amorphous Ga-Zn oxide (Ga:Zn = 5:1), Ga atom (bonded to 5 O; 3.48 Å from the defect) at an O vacancy holding one H (charge +1; as H on metal; the missing O was bonded to 2 Ga and 1 Zn; nearest metals Ga at 2.0 Å, Ga at 2.0 Å, Zn at 2.6 Å, Ga at 3.1 Å and Ga at 3.3 Å); r²SCAN (remark: such values missed their lab check; a learned potential made the glass; the sign means little, as η is near 1); ⁷¹Ga quadrupole coupling constant (C_Q): 17.1 MHz; quadrupole asymmetry parameter η: 0.99
a-Ga2O3, Ga atom (bonded to 5 O; 3.24 Å from the defect) at an O vacancy holding two H (charge +2; as one H on metal and a hydroxyl; the missing O was bonded to 3 Ga; nearest metals Ga at 1.8 Å, Ga at 1.9 Å, Ga at 2.3 Å, Ga at 3.0 Å and Ga at 3.7 Å); r²SCAN (remark: such values missed their lab check; a learned potential made the glass); ⁷¹Ga quadrupole coupling constant (C_Q): 8.0 MHz; quadrupole asymmetry parameter η: 0.87
a-In-Ga-O (cation ratio In:Ga = 1:5), Ga atom (with a share of the trapped electrons; neighbours O at 1.92, 1.95 and 1.96 Å; H at 2.03 Å; nearest metal Ga at 2.38 Å; 1.36 Å from the defect) at an O vacancy holding one H (charge -1; as H on metal; the missing O was bonded to 3 Ga; nearest metals Ga at 1.4 Å, Ga at 1.9 Å, Ga at 2.0 Å, Ga at 3.2 Å and Ga at 3.5 Å); r²SCAN (remark: such values missed their lab check; a learned potential made the glass; metals trap two of the electrons, and in HSE06 such forms are almost never as stable as charge +1); ⁷¹Ga quadrupole coupling constant (C_Q): -25.1 MHz; quadrupole asymmetry parameter η: 0.22
amorphous In-Ga oxide (In:Ga = 1:2), Ga atom (bonded to 4 O; 3.83 Å from the defect) at an O vacancy holding one H (charge -1; as H on metal; the missing O was bonded to 1 In and 2 Ga; nearest metals Ga at 1.5 Å, In at 1.6 Å, Ga at 2.3 Å, Ga at 3.3 Å and In at 3.4 Å); r²SCAN (remark: such values missed their lab check; a learned potential made the glass; metals trap two of the electrons, and in HSE06 such forms are almost never as stable as charge +1); ⁷¹Ga quadrupole coupling constant (C_Q): 10.4 MHz; quadrupole asymmetry parameter η: 0.29